* K$_{2}$STe$_{2}$Ti (space group C2/c): r2SCAN+rVV10 number of electrons in occupied 3p states per K atom 6.0, VBM-referenced center of mass of the occupied K 3p partial DOS -14.06 eV, number of electrons in occupied 3d states per Ti atom 2.7, VBM-referenced center of mass of the occupied Ti 3d partial DOS -2.35 eV, number of electrons in occupied 5s states per Te atom 1.8, VBM-referenced center of mass of the occupied Te 5s partial DOS -10.49 eV
* Co$_{2}$PdTi$_{3}$ (space group P4/mmm): r²SCAN number of electrons in occupied 3d states per Ti atom 2.9, centre of gravity of the occupied Ti 3d states with respect to the Fermi energy -2.16 eV, number of electrons in occupied 3d states per Co atom 7.8, centre of gravity of the occupied Co 3d states with respect to the Fermi energy -2.62 eV, number of electrons in occupied 4d states per Pd atom 9.2, centre of gravity of the occupied Pd 4d states with respect to the Fermi energy -3.90 eV
* AuIn$_{7}$La$_{2}$ (space group P4mm): r²SCAN number of electrons in occupied 5d states per La atom 2.0, centre of gravity of the occupied La 5d states with respect to the Fermi energy -2.26 eV, number of electrons in occupied 4f states per La atom 0.2, centre of gravity of the occupied La 4f states with respect to the Fermi energy -1.24 eV, number of electrons in occupied 5d states per Au atom 9.5, centre of gravity of the occupied Au 5d states with respect to the Fermi energy -5.33 eV
* PdZn$_{8}$ (space group I4/mmm): r²SCAN number of electrons in occupied 4d states per Pd atom 9.6, centre of gravity of the occupied Pd 4d states with respect to the Fermi energy -3.77 eV, number of electrons in occupied 3d states per Zn atom 10, centre of gravity of the occupied Zn 3d states with respect to the Fermi energy -8.10 eV
* Cu$_{2}$F$_{6}$KTl (space group I422): r2SCAN+U number of electrons in occupied 3d states per Cu atom 9.1, VBM-referenced center of mass of the occupied Cu 3d partial DOS -3.49 eV, number of electrons in occupied 2p states per F atom 5.7, VBM-referenced center of mass of the occupied F 2p partial DOS -3.38 eV
* BNNiSc (space group P4/nmm): r²SCAN number of electrons in occupied 3d states per Sc atom 1.6, centre of gravity of the occupied Sc 3d states with respect to the Fermi energy -3.87 eV, number of electrons in occupied 3d states per Ni atom 8.7, centre of gravity of the occupied Ni 3d states with respect to the Fermi energy -2.69 eV, number of electrons in occupied 2p states per B atom 2.3, centre of gravity of the occupied B 2p states with respect to the Fermi energy -5.04 eV
* Fr$_{3}$GaO$_{3}$ (space group C2/m): r2SCAN+rVV10 number of electrons in occupied 4s states per Ga atom 0.6, VBM-referenced center of mass of the occupied Ga 4s partial DOS -5.24 eV, number of electrons in occupied 4p states per Ga atom 0.8, VBM-referenced center of mass of the occupied Ga 4p partial DOS -2.30 eV, number of electrons in occupied 2p states per O atom 5.2, VBM-referenced center of mass of the occupied O 2p partial DOS -0.97 eV
* Al$_{3}$AuGe$_{2}$La$_{3}$ (space group P-62m): r²SCAN number of electrons in occupied 3p states per Al atom 2.1, centre of gravity of the occupied Al 3p states with respect to the Fermi energy -3.10 eV, number of electrons in occupied 4s states per Ge atom 1.3, centre of gravity of the occupied Ge 4s states with respect to the Fermi energy -8.44 eV, number of electrons in occupied 4p states per Ge atom 2.8, centre of gravity of the occupied Ge 4p states with respect to the Fermi energy -2.38 eV
* Ca$_{2}$Ge$_{3}$InRh$_{4}$ (space group P-4m2): r²SCAN number of electrons in occupied 4d states per Rh atom 8.5, centre of gravity of the occupied Rh 4d states with respect to the Fermi energy -2.67 eV, number of electrons in occupied 5s states per In atom 1.2, centre of gravity of the occupied In 5s states with respect to the Fermi energy -6.19 eV, number of electrons in occupied 5p states per In atom 2.1, centre of gravity of the occupied In 5p states with respect to the Fermi energy -3.65 eV
* O$_{9}$ScSr$_{3}$V$_{2}$ (space group P-3m1): r2SCAN+U number of electrons in occupied 3d states per Sc atom 1.3, centre of gravity of the occupied Sc 3d states with respect to the Fermi energy -4.57 eV, number of electrons in occupied 3d states per V atom 2.9, centre of gravity of the occupied V 3d states with respect to the Fermi energy -4.95 eV, number of electrons in occupied 2p states per O atom 5.0, centre of gravity of the occupied O 2p states with respect to the Fermi energy -4.01 eV
* Y2V4Fe3C3 (space group C2/c): r²SCAN number of electrons in occupied 4d states per Y atom 2.3, centre of gravity of the occupied Y 4d states with respect to the Fermi energy -2.58 eV, number of electrons in occupied 3d states per V atom 3.8, centre of gravity of the occupied V 3d states with respect to the Fermi energy -2.32 eV, number of electrons in occupied 3d states per Fe atom 6.7, centre of gravity of the occupied Fe 3d states with respect to the Fermi energy -2.56 eV
* Rb3GdSb2O6 (space group P-3m1): r²SCAN number of electrons in occupied 5s states per Sb atom 1.3, VBM-referenced center of mass of the occupied Sb 5s partial DOS -6.51 eV, number of electrons in occupied 5p states per Sb atom 1.8, VBM-referenced center of mass of the occupied Sb 5p partial DOS -3.15 eV, number of electrons in occupied 2p states per O atom 5.1, VBM-referenced center of mass of the occupied O 2p partial DOS -2.15 eV
* Ca$_{2}$In$_{3}$Ir$_{2}$ (space group C2/m): r²SCAN number of electrons in occupied 5d states per Ir atom 8.4, centre of gravity of the occupied Ir 5d states with respect to the Fermi energy -2.10 eV, number of electrons in occupied 5s states per In atom 1.2, centre of gravity of the occupied In 5s states with respect to the Fermi energy -5.87 eV, number of electrons in occupied 5p states per In atom 2.3, centre of gravity of the occupied In 5p states with respect to the Fermi energy -2.97 eV
* AsP (space group C2/m): r2SCAN+rVV10 number of electrons in occupied 4s states per As atom 1.8, centre of gravity of the occupied As 4s states with respect to the Fermi energy -11.13 eV, number of electrons in occupied 4p states per As atom 3.1, centre of gravity of the occupied As 4p states with respect to the Fermi energy -4.33 eV, number of electrons in occupied 3p states per P atom 3.3, centre of gravity of the occupied P 3p states with respect to the Fermi energy -4.67 eV
* CrMoO$_{6}$Si (space group P4$_{2}$nm): r2SCAN+U number of electrons in occupied 3d states per Cr atom 4.1, VBM-referenced center of mass of the occupied Cr 3d partial DOS -2.39 eV, number of electrons in occupied 4d states per Mo atom 3.5, VBM-referenced center of mass of the occupied Mo 4d partial DOS -4.33 eV, number of electrons in occupied 3p states per Si atom 0.8, VBM-referenced center of mass of the occupied Si 3p partial DOS -6.16 eV
* Ca$_{4}$ClFN$_{2}$ (space group R-3m): r²SCAN number of electrons in occupied 2p states per N atom 4.9, VBM-referenced center of mass of the occupied N 2p partial DOS -0.44 eV, number of electrons in occupied 3p states per Cl atom 5.8, VBM-referenced center of mass of the occupied Cl 3p partial DOS -4.73 eV, number of electrons in occupied 2p states per F atom 5.8, VBM-referenced center of mass of the occupied F 2p partial DOS -6.11 eV
* CuHfNaS$_{2}$Se (space group Cmcm): r²SCAN number of electrons in occupied 3d states per Cu atom 9.7, VBM-referenced center of mass of the occupied Cu 3d partial DOS -2.75 eV, number of electrons in occupied 5d states per Hf atom 2.7, number of electrons in occupied 4p states per Se atom 4.8, VBM-referenced center of mass of the occupied Se 4p partial DOS -3.51 eV, number of electrons in occupied 3p states per S atom 4.8
* Nb4FeSi (space group P4/mcc): r²SCAN number of electrons in occupied 4d states per Nb atom 4.3, centre of gravity of the occupied Nb 4d states with respect to the Fermi energy -2.04 eV, number of electrons in occupied 3d states per Fe atom 6.7, centre of gravity of the occupied Fe 3d states with respect to the Fermi energy -2.48 eV, number of electrons in occupied 3p states per Si atom 2.9, centre of gravity of the occupied Si 3p states with respect to the Fermi energy -3.77 eV
* Sr2PdAu4Ge3 (space group P-4m2): r²SCAN number of electrons in occupied 4p states per Ge atom 3.3, centre of gravity of the occupied Ge 4p states with respect to the Fermi energy -3.20 eV
* Bi$_{2}$BrInO$_{4}$ (space group P4/mmm): r²SCAN number of electrons in occupied 5p states per In atom 0.7, VBM-referenced center of mass of the occupied In 5p partial DOS -3.61 eV, number of electrons in occupied 2p states per O atom 4.9, VBM-referenced center of mass of the occupied O 2p partial DOS -2.74 eV, number of electrons in occupied 4p states per Br atom 5.5, VBM-referenced center of mass of the occupied Br 4p partial DOS -1.85 eV
* B$_{2}$H$_{2}$In$_{2}$K$_{2}$O$_{18}$P$_{4}$ (space group P-1): r²SCAN number of electrons in occupied 3p states per K atom 6.0, VBM-referenced center of mass of the occupied K 3p partial DOS -10.69 eV, number of electrons in occupied 5s states per In atom 0.5, VBM-referenced center of mass of the occupied In 5s partial DOS -6.08 eV, number of electrons in occupied 5p states per In atom 0.8, VBM-referenced center of mass of the occupied In 5p partial DOS -4.38 eV
* Fe$_{2}$MgPt$_{9}$ (space group P4/mmm): r²SCAN number of electrons in occupied 3d states per Fe atom 6.4, centre of gravity of the occupied Fe 3d states with respect to the Fermi energy -4.17 eV, number of electrons in occupied 5d states per Pt atom 9.0, centre of gravity of the occupied Pt 5d states with respect to the Fermi energy -3.55 eV
* Br$_{2}$CdH$_{2}$Se (space group Cmc2$_{1}$): r2SCAN+rVV10 number of electrons in occupied 4p states per Br atom 5.6, VBM-referenced center of mass of the occupied Br 4p partial DOS -1.17 eV
* C$_{2}$SSiV$_{4}$ (space group P-6m2): r²SCAN number of electrons in occupied 3p states per S atom 4.5, centre of gravity of the occupied S 3p states with respect to the Fermi energy -5.95 eV
* Y (space group Fmm2): r²SCAN number of electrons in occupied 4d states per Y atom 2.0, centre of gravity of the occupied Y 4d states with respect to the Fermi energy -0.98 eV
* Nd$_{2}$O$_{5}$Si (space group P2$_{1}$/c): r²SCAN number of electrons in occupied 5d states per Nd atom 1.2, VBM-referenced center of mass of the occupied Nd 5d partial DOS -2.26 eV, number of electrons in occupied 3p states per Si atom 0.9, VBM-referenced center of mass of the occupied Si 3p partial DOS -3.73 eV, number of electrons in occupied 2p states per O atom 5.0, VBM-referenced center of mass of the occupied O 2p partial DOS -1.90 eV
* Sr3Au2Ga4 (space group C2/m): r²SCAN number of electrons in occupied 5d states per Au atom 9.7, centre of gravity of the occupied Au 5d states with respect to the Fermi energy -4.80 eV, number of electrons in occupied 4s states per Ga atom 1.4, centre of gravity of the occupied Ga 4s states with respect to the Fermi energy -6.27 eV, number of electrons in occupied 4p states per Ga atom 2.6, centre of gravity of the occupied Ga 4p states with respect to the Fermi energy -2.16 eV
* C$_{3}$W$_{2}$Y$_{4}$Zn$_{3}$ (space group C2/c): r²SCAN number of electrons in occupied 4d states per Y atom 2.2, centre of gravity of the occupied Y 4d states with respect to the Fermi energy -2.26 eV, number of electrons in occupied 5d states per W atom 4.9, centre of gravity of the occupied W 5d states with respect to the Fermi energy -2.93 eV, number of electrons in occupied 3d states per Zn atom 9.9, centre of gravity of the occupied Zn 3d states with respect to the Fermi energy -7.20 eV
* Zr3Ir2CuAl3 (space group P-62m): r²SCAN number of electrons in occupied 4d states per Zr atom 3.0, centre of gravity of the occupied Zr 4d states with respect to the Fermi energy -2.82 eV, number of electrons in occupied 5d states per Ir atom 8.0, centre of gravity of the occupied Ir 5d states with respect to the Fermi energy -3.27 eV, number of electrons in occupied 3d states per Cu atom 9.7, centre of gravity of the occupied Cu 3d states with respect to the Fermi energy -4.13 eV
* Gd2MoO3(SeO3)3 (space group P-1): r²SCAN number of electrons in occupied 5d states per Gd atom 1.1, VBM-referenced center of mass of the occupied Gd 5d partial DOS -3.39 eV, number of electrons in occupied 4f states per Gd atom 7.1, VBM-referenced center of mass of the occupied Gd 4f partial DOS -2.72 eV, number of electrons in occupied 4d states per Mo atom 3.4, VBM-referenced center of mass of the occupied Mo 4d partial DOS -4.23 eV
* Co2Ni4Pt3 (space group C2/m): r²SCAN number of electrons in occupied 3d states per Co atom 7.7, centre of gravity of the occupied Co 3d states with respect to the Fermi energy -2.90 eV, number of electrons in occupied 3d states per Ni atom 8.8, centre of gravity of the occupied Ni 3d states with respect to the Fermi energy -2.14 eV, number of electrons in occupied 5d states per Pt atom 9.0, centre of gravity of the occupied Pt 5d states with respect to the Fermi energy -3.97 eV
* AuNiPt (space group I4mm): r²SCAN number of electrons in occupied 3d states per Ni atom 8.7, centre of gravity of the occupied Ni 3d states with respect to the Fermi energy -2.03 eV, number of electrons in occupied 5d states per Pt atom 9.1, centre of gravity of the occupied Pt 5d states with respect to the Fermi energy -3.28 eV, number of electrons in occupied 5d states per Au atom 9.7, centre of gravity of the occupied Au 5d states with respect to the Fermi energy -4.62 eV